Crystal	Space group	Case	Method	Remark	Result
Ag3Zn intermetallic	Pm-3m	-	DFT-PBEsol	doubtful	density of states within about 0.2 eV of the Fermi level 0.266 states/eV per atom
CdPb3SSe3	R3m	Pb_Cd× center, supercell size: 32 atoms	HSE03	-	calculated widest gap near the Fermi level 0.607 eV; calculated gap between filled and empty levels 0.607 eV